First-principles data

## gallium mononitride, Zn–F complex (Zn_Ga–F_i), charge -1, spin 1/2, about Cs symmetry
PBEsol on HSE06 geometries results
net spin on all the F atoms: 0.09 electrons
net spin on all the Ga atoms: 0.01 electrons
net spin on all the N atoms: 0.91 electrons
net spin on all the Zn atoms: 0.01 electrons

## hafnon (hafnium(IV) silicate), P–H complex (P_Si–H_i), charge -1, spin 1/2, about C1 symmetry, nucleus: H with 1 P at 1.40 Å, part of the defect, 1.4 Å from the atom with the most spin
HSE06 results
remark: this charge is never the stable one
principal ¹H hyperfine value (smallest in size): 87.3 MHz
principal ¹H hyperfine value (middle in size): 88.4 MHz
principal ¹H hyperfine value (largest in size): 109 MHz

## the reaction Ru(Me-amd)2(CO)2* → Ru(Me-amd)(CO)2* + Me-amd* on Al-terminated RuAl(100) precovered with 13.6 H per nm², 1.61 nm² cell, Me-amd: N,N'-dimethylacetamidinate
harmonic transition-state theory on optB88-vdW//rev-vdW-DF2 results
remark: the same calculation in rev-vdW-DF2 missed its lab check on clean surfaces' barriers; the barrier may be far too high, as the path may not begin at the reactant's lowest pose; any barrier to entering the layer is left out; DFT didn't follow the whole path; may be too fast, as any rise to the separated fragments isn't counted
log10 of the reaction probability per collision from the gas (300 °C, if the layer doesn't block it): 0.0

## a free-standing (0001) film of 7 cation layers cut from wurtzite (P63mc) ZnO, 2×2 cell, with 2 × (OH⁻ added on the positive face and H⁺ added on the negative face), doped with 1 Mg for Zn per 36 Å² cell, dopants in the outermost cation layer at the polarization's positive face
PBEsol on r2SCAN+rVV10 geometries results
remark: the same calculation in r2SCAN+rVV10 missed its lab check
segregation energy from the film's middle (negative if favorable): -0.277 eV per Mg

## missing N atom near the interface of a Si3N4 film on GaN(1-100), 0.5 Å into the GaN from interface 2, at a site bonded to 3 Ga + 1 Si
HSE06 results
remark: one site in one model
net spin moment (charge state 0): 1 μB
shortest distance across the vacancy, Si-Ga (charge state 0): 2.90 Å
largest Hirshfeld spin of one atom, on Ga (charge state 0): 0.19 μB

## cobalt metal (Fm-3m), [011]-oriented step edge on the (100) face, unreconstructed, one layer high, from the vicinal (11 -1 1) surface with terraces 13.5 Å wide
r2SCAN+rVV10 on rescaled PBEsol geometries results
remark: such dipoles came out smaller than the few measured ones
step dipole moment per period (positive if it lowers the work function): 0.014 D

## ferroelectric Pca2_1 HfO2(001) film sandwiched between Ti-terminated TiN(111) electrodes under short-circuit conditions, 8 cation planes thick, rock-salt TiN strained to fit the film, abrupt single-domain model, polarization counted from cubic fluorite, with 1 O added for each outermost cation at its top interface, at the bottom electrode
LDA on r2SCAN+rVV10 geometries results
remark: the same calculation in r2SCAN+rVV10 missed its lab check; includes any change in the interface's bonding
change in the electron barrier on polarization switching (pointing away from the electrode minus toward it): -0.20 eV

## gaseous PbBr, name: lead monobromide
binary-encounter-Bethe (BEB) theory on G0W0 levels//ωB97X-D3(BJ) results
remark: this method missed its lab check; too low, as an outer core shell is left out
peak total electron-impact ionization cross section: 9.91 Å²